According to GGA-PBEsol, a (001)-oriented surface of ordered Ge₀.₂₅Si₀.₇₅ in P2/m (6.7 Å thick hydrogen-passivated film) has an electron affinity of 3.62 eV.
According to GGA-PBE, ordered Mg₀.₅Hg₀.₅Se₀.₅Te₀.₂₅S₀.₂₅ in Pm has a bulk modulus of 42 GPa.
According to GGA-PBEsol, a (101)-oriented surface of anti-ThCr2Si2-type La₂BiO₂ (3.9 Å thin film) has a surface energy of 0.79 J/m².
According to r²SCAN, a neutral Sc monovacancy (site 3 of 3) in ordered Sc₀.₆In₀.₂Al₀.₂N in R3m (30-atom cell, μ_i = μ_i(pure element)) (remark: doubtful: it includes the strain energy of another functional's geometry) has a defect formation energy of 9.83 eV.
At the GGA-PBE level, Tl2VCS in P-6m2 shows a density of states within about 0.2 eV of the Fermi level of 0.562 states/eV per atom, a spin polarisation near the Fermi level of 67.25 % and a largest spin moment on one atom of 0.896 μB.
According to SCAN, Br substituting for S (6-fold site) in copper chromium disulfide in R3m (1 of 14 replaced) has a net spin moment of the cell of 21.98 μB and a largest spin moment on one atom of 3.115 μB.
At the GGA-PBE level, CoPtSi₂ in Pmn2₁ shows a density of states within about 0.4 eV of the Fermi level of 0.248 states/eV per atom.
According to LDA, Zn substituting for Ga in wurtzite gallium arsenide in P6₃mc (1 of 24 replaced) (remark: doubtful: it includes the strain energy of another functional's geometry) has a substitution energy of 0.56 eV.
At the PET-MAD-S 1.6 (machine-learned potential) level, Ga substituting for Al (4-fold site) in Al₂NP in R3m (1 of 26 replaced) shows a substitution energy of 0.78 eV.
At the GGA-PBE level, NiCu₂ in Immm (remark: doubtful) shows a density of states within about 0.2 eV of the Fermi level of 0.552 states/eV per atom.
At the PBE+D3(BJ) level, a neutral Bi-on-Sb antisite in a sheet of SnBiSbTe₄ (28-atom cell, μ_i = μ_i(pure element)) (remark: doubtful: it includes the strain energy of another functional's geometry) shows a defect formation energy of -0.27 eV.
According to RPBE, a neutral Sn-on-Se antisite (next to 4 Pb and 2 Sn) in SnPb3Se4 in Pm-3m (32-atom cell) has a calculated gap between filled and empty levels of 0.000 eV.
At the PET-OMat-S (machine-learned potential) level, CrAlB₃ in Cm shows a shear modulus (Hill average) of 142.3 GPa, a Young's modulus (Hill average) of 348.9 GPa, a Poisson's ratio (Hill average) of 0.226, a longitudinal speed of sound in a polycrystal of 9.956 km/s, a transverse speed of sound in a polycrystal of 5.923 km/s and an elastic Debye temperature of 934.3 K.
According to LDA, a (0001) film of SiO2 (about 7 Å thick, with S for the outermost O) has an ionization potential of 7.27 eV.
At the PBE+D3 level, a neutral S-on-Se antisite in a sheet of ordered GaSe₀.₅S₀.₅ (32-atom supercell) shows an ionization potential of 6.06 eV.
At the HSE06@PBE level, a 2D slab of ordered Sn₀.₅Ge₀.₅S₀.₅Se₁.₅ in Cm (2-layer stack) (remark: doubtful) shows an ionization potential of 6.44 eV.